{"formula": "CrMoN2", "sg": "No. 8", "xc": "MACE-MPA-0 (machine-learned potential)", "shear modulus (Hill average) [GPa]": 124.4, "Young's modulus (Hill average) [GPa]": 330.3, "highest zone-centre vibration of the computed cell [cm⁻¹]": 553.6, "Poisson's ratio (Hill average)": 0.328, "longitudinal speed of sound in a polycrystal [km/s]": 7.894, "transverse speed of sound in a polycrystal [km/s]": 3.998}
{"formula": "Li8Sn", "sg": "No. 139", "xc": "PET-OMat-S (machine-learned potential)", "shear modulus (Hill average) [GPa]": 7.90, "Young's modulus (Hill average) [GPa]": 20.83, "elastic constant C11 [GPa]": 43.69, "elastic constant C12 [GPa]": 0.92, "elastic constant C13 [GPa]": 9.89, "elastic constant C33 [GPa]": 45.06}
{"formula": "MgPt2", "sg": "Pnma", "xc": "EAM (force field)", "shear modulus (Hill average) [GPa]": 29.20, "Young's modulus (Hill average) [GPa]": 82.23, "Poisson's ratio (Hill average)": 0.408, "longitudinal speed of sound in a polycrystal [km/s]": 3.631, "transverse speed of sound in a polycrystal [km/s]": 1.430, "elastic Debye temperature [K]": 191.2}
{"formula": "In5Bi3S3", "sg": "No. 25", "xc": "PET-OMAD-S (machine-learned potential)", "shear modulus (Hill average) [GPa]": 9.87, "Young's modulus (Hill average) [GPa]": 26.00, "Poisson's ratio (Hill average)": 0.316, "longitudinal speed of sound in a polycrystal [km/s]": 2.550, "transverse speed of sound in a polycrystal [km/s]": 1.322, "elastic Debye temperature [K]": 135.1}
{"formula": "BeZn4Te5", "sg": "I-4", "case": "on the lattice of BeCd4Te5", "xc": "PET-MAD-S 1.6 (machine-learned potential)", "shear modulus (Hill average) [GPa]": 22.19, "Young's modulus (Hill average) [GPa]": 50.20, "elastic constant C11 [GPa]": 49.10, "elastic constant C12 [GPa]": 7.74, "elastic constant C13 [GPa]": 11.27, "elastic constant C33 [GPa]": 45.46}
{"formula": "Ti2PtS6", "sg": "No. 164", "xc": "r2SCAN+D3(BJ)", "shear modulus (Hill average) [GPa]": 31.50, "Young's modulus (Hill average) [GPa]": 76.97, "elastic constant C11 [GPa]": 164.9, "elastic constant C12 [GPa]": 41.14, "elastic constant C13 [GPa]": 15.89}
{"formula": "Pb3SnCd2Te6", "sg": "No. 164", "case": "ordered, space group P-3m1, 17% unlike pairs", "xc": "MACE-MPA-0 (machine-learned potential)", "shear modulus (Hill average) [GPa]": 14.65, "Young's modulus (Hill average) [GPa]": 39.27, "highest zone-centre vibration of the computed cell [cm⁻¹]": 128.9, "energy relative to the P3m1 order [meV/atom]": 0.051, "Poisson's ratio (Hill average)": 0.340, "longitudinal speed of sound in a polycrystal [km/s]": 2.871}
{"formula": "Nb3WCo8Al4", "sg": "Pm-3m", "xc": "MACE-MPA-0 (machine-learned potential)", "shear modulus (Hill average) [GPa]": 54.99, "Young's modulus (Hill average) [GPa]": 152.1, "elastic constant C11 [GPa]": 241.9, "elastic constant C12 [GPa]": 204.5, "elastic constant C44 [GPa]": 108.9, "Poisson's ratio (Hill average)": 0.383}
{"formula": "Mo2WCo3AlGe2", "sg": "No. 6", "xc": "PET-OMat-S (machine-learned potential)", "shear modulus (Hill average) [GPa]": 80.40, "Young's modulus (Hill average) [GPa]": 212.6, "Poisson's ratio (Hill average)": 0.322, "longitudinal speed of sound in a polycrystal [km/s]": 5.566, "transverse speed of sound in a polycrystal [km/s]": 2.853, "elastic Debye temperature [K]": 399.2}
{"formula": "Mo2CrRuN4", "sg": "No. 156", "xc": "SevenNet-0 (machine-learned potential)", "shear modulus (Hill average) [GPa]": 86.71, "Young's modulus (Hill average) [GPa]": 239.9, "elastic constant C11 [GPa]": 486.3, "elastic constant C12 [GPa]": 296.2, "elastic constant C13 [GPa]": 221.9, "elastic constant C33 [GPa]": 634.0}
{"formula": "Ga3Al2P4As", "sg": "R3m", "xc": "PET-MAD-S 1.6 (machine-learned potential)", "shear modulus (Hill average) [GPa]": 46.22, "Young's modulus (Hill average) [GPa]": 115.2, "elastic constant C11 [GPa]": 146.2, "elastic constant C12 [GPa]": 45.22, "elastic constant C13 [GPa]": 35.66, "elastic constant C33 [GPa]": 156.3}
{"formula": "YS2", "sg": "C2/m", "xc": "MACE-MPA-0 (machine-learned potential)", "shear modulus (Hill average) [GPa]": 22.93, "Young's modulus (Hill average) [GPa]": 61.95, "Poisson's ratio (Hill average)": 0.351, "longitudinal speed of sound in a polycrystal [km/s]": 5.245, "transverse speed of sound in a polycrystal [km/s]": 2.514, "elastic Debye temperature [K]": 294.5}
{"formula": "Li2CaGeSe4", "sg": "I-42m", "xc": "PET-OMat-S (machine-learned potential)", "shear modulus (Hill average) [GPa]": 14.66, "Young's modulus (Hill average) [GPa]": 38.59, "elastic constant C11 [GPa]": 61.77, "elastic constant C12 [GPa]": 16.07, "elastic constant C13 [GPa]": 29.77, "elastic constant C33 [GPa]": 40.75}
{"formula": "Pd2Al", "sg": "No. 194", "xc": "EAM (force field)", "shear modulus (Hill average) [GPa]": 13.75, "Young's modulus (Hill average) [GPa]": 39.63, "elastic constant C11 [GPa]": 150.6, "elastic constant C12 [GPa]": 107.8, "elastic constant C13 [GPa]": 68.07, "elastic constant C33 [GPa]": 227.4}
{"formula": "MoZr2TiN2", "sg": "Amm2", "xc": "PET-OMat-S (machine-learned potential)", "shear modulus (Hill average) [GPa]": 94.89, "Young's modulus (Hill average) [GPa]": 245.4, "Poisson's ratio (Hill average)": 0.293, "longitudinal speed of sound in a polycrystal [km/s]": 6.854, "transverse speed of sound in a polycrystal [km/s]": 3.707, "elastic Debye temperature [K]": 508.6}
{"formula": "Zr2Sn", "sg": "No. 194", "case": "fixed Ti2Sn cell", "xc": "SevenNet-0 (machine-learned potential)", "shear modulus (Hill average) [GPa]": 53.85, "Young's modulus (Hill average) [GPa]": 150.6, "elastic constant C11 [GPa]": 359.5, "elastic constant C12 [GPa]": 260.9, "elastic constant C13 [GPa]": 145.0, "elastic constant C33 [GPa]": 402.1}
{"formula": "AgZn2GaO4", "sg": "No. 121", "xc": "SevenNet-0 (machine-learned potential)", "shear modulus (Hill average) [GPa]": 28.28, "Young's modulus (Hill average) [GPa]": 78.55, "elastic constant C11 [GPa]": 149.8, "elastic constant C12 [GPa]": 114.8, "elastic constant C13 [GPa]": 105.4, "elastic constant C33 [GPa]": 123.5}
{"formula": "VNi2Ga", "sg": "P21/m", "xc": "SevenNet-l3i5 (machine-learned potential)", "shear modulus (Hill average) [GPa]": 41.74, "Young's modulus (Hill average) [GPa]": 115.3, "Poisson's ratio (Hill average)": 0.382, "longitudinal speed of sound in a polycrystal [km/s]": 5.180, "transverse speed of sound in a polycrystal [km/s]": 2.266, "elastic Debye temperature [K]": 331.3}
{"formula": "NiIr7", "sg": "No. 139", "xc": "GFN1-xTB (tight binding)", "shear modulus (Hill average) [GPa]": 74.70, "Young's modulus (Hill average) [GPa]": 197.7, "elastic constant C11 [GPa]": 290.3, "elastic constant C12 [GPa]": 139.3, "elastic constant C13 [GPa]": 138.7, "elastic constant C33 [GPa]": 265.9}
{"formula": "InScGe2O7", "sg": "No. 12", "case": "ordered, space group C2, 67% unlike pairs", "xc": "MACE-MPA-0 (machine-learned potential)", "shear modulus (Hill average) [GPa]": 50.42, "Young's modulus (Hill average) [GPa]": 133.8, "highest zone-centre vibration of the computed cell [cm⁻¹]": 913.8, "energy relative to the C2 order with 100% unlike pairs [meV/atom]": -3.474, "Poisson's ratio (Hill average)": 0.327, "longitudinal speed of sound in a polycrystal [km/s]": 6.403}
{"formula": "ZrTi3C2Se2", "sg": "No. 156", "xc": "PET-OMat-S (machine-learned potential)", "shear modulus (Hill average) [GPa]": 112.0, "Young's modulus (Hill average) [GPa]": 270.3, "elastic constant C11 [GPa]": 289.4, "elastic constant C12 [GPa]": 75.87, "elastic constant C13 [GPa]": 89.54, "elastic constant C33 [GPa]": 292.5}
{"formula": "C6H18N8O6Te2", "sg": "No. 2", "xc": "r2SCAN+D3(BJ)", "shear modulus (Hill average) [GPa]": 10.26, "Young's modulus (Hill average) [GPa]": 25.57, "Poisson's ratio (Hill average)": 0.246}
{"formula": "Hg5ZnSe5Te", "sg": "No. 25", "xc": "SevenNet-l3i5 (machine-learned potential)", "shear modulus (Hill average) [GPa]": 13.39, "Young's modulus (Hill average) [GPa]": 36.37, "Poisson's ratio (Hill average)": 0.359, "longitudinal speed of sound in a polycrystal [km/s]": 2.905, "transverse speed of sound in a polycrystal [km/s]": 1.364, "elastic Debye temperature [K]": 146.2}
{"formula": "C24H15F6O8NS8", "sg": "No. 2", "xc": "rVV10", "shear modulus (Hill average) [GPa]": 10.99, "Young's modulus (Hill average) [GPa]": 29.24, "Poisson's ratio (Hill average)": 0.331}
{"formula": "WSTe", "sg": "P63mc", "xc": "r2SCAN+D3(BJ)", "shear modulus (Hill average) [GPa]": 42.13, "Young's modulus (Hill average) [GPa]": 100.7, "elastic constant C11 [GPa]": 194.5, "elastic constant C12 [GPa]": 36.64, "elastic constant C13 [GPa]": 12.64}
{"formula": "MgZn2HgS4", "sg": "No. 82", "xc": "PET-MAD-S 1.6+D3(BJ) (machine-learned potential)", "shear modulus (Hill average) [GPa]": 23.61, "Young's modulus (Hill average) [GPa]": 63.48, "elastic constant C11 [GPa]": 88.23, "elastic constant C12 [GPa]": 59.00, "elastic constant C13 [GPa]": 58.71, "elastic constant C33 [GPa]": 82.08}
{"formula": "Hf3GaC", "sg": "No. 63", "xc": "PET-OMat-S (machine-learned potential)", "shear modulus (Hill average) [GPa]": 92.09, "Young's modulus (Hill average) [GPa]": 228.2, "Poisson's ratio (Hill average)": 0.239, "longitudinal speed of sound in a polycrystal [km/s]": 4.732, "transverse speed of sound in a polycrystal [km/s]": 2.771, "elastic Debye temperature [K]": 355.1}
{"formula": "MnZn4Cd2", "sg": "No. 139", "xc": "MACE-MPA-0 (machine-learned potential)", "remark": "not the ground state", "shear modulus (Hill average) [GPa]": 28.17, "Young's modulus (Hill average) [GPa]": 73.82, "elastic constant C11 [GPa]": 113.3, "elastic constant C12 [GPa]": 30.21, "elastic constant C13 [GPa]": 50.16, "elastic constant C33 [GPa]": 95.53}
{"formula": "YAsS", "sg": "Pnma", "xc": "r2SCAN meta-GGA", "shear modulus (Hill average) [GPa]": 56.85, "Young's modulus (Hill average) [GPa]": 140.1, "Poisson's ratio (Hill average)": 0.232, "longitudinal speed of sound in a polycrystal [km/s]": 5.595, "transverse speed of sound in a polycrystal [km/s]": 3.305, "elastic Debye temperature [K]": 396.2}
{"formula": "BaLaFe2O6", "sg": "No. 123", "xc": "PET-OMat-S (machine-learned potential)", "shear modulus (Hill average) [GPa]": 80.16, "Young's modulus (Hill average) [GPa]": 202.6, "elastic constant C11 [GPa]": 219.3, "elastic constant C12 [GPa]": 108.3, "elastic constant C13 [GPa]": 98.08, "elastic constant C33 [GPa]": 237.2}
{"formula": "ErAgIn", "sg": "No. 189", "xc": "MACE-MPA-0 (machine-learned potential)", "shear modulus (Hill average) [GPa]": 34.69, "Young's modulus (Hill average) [GPa]": 88.29, "elastic constant C11 [GPa]": 118.0, "elastic constant C12 [GPa]": 43.28, "elastic constant C13 [GPa]": 45.82, "elastic constant C33 [GPa]": 83.67}
{"formula": "LaSr3Pd", "sg": "No. 107", "xc": "r2SCAN meta-GGA", "shear modulus (Hill average) [GPa]": 10.34, "Young's modulus (Hill average) [GPa]": 25.85, "elastic constant C11 [GPa]": 33.83, "elastic constant C12 [GPa]": 13.46, "elastic constant C13 [GPa]": 9.94, "elastic constant C33 [GPa]": 23.95}